DFT results

r2SCAN+rVV10 predicts that polar orthorhombic (Pca21) Hf$_{0.5}$Zr$_{0.5}$O$_2$ with Lu on 6.25% of the cation sites and compensating vacancies on 1.56% of the O sites (zero stress, one Hf$_{15}$Zr$_{15}$Lu$_2$O$_{63}$ special quasirandom structure (SQS)) has an effective coordination number of lutetium of 6.3, a mean bond length around Lu of 2.217 Å, an effective coordination number of hafnium of 6.7, a mean bond length around Hf of 2.131 Å, an effective coordination number of zirconium of 6.6 and a mean bond length around Zr of 2.142 Å.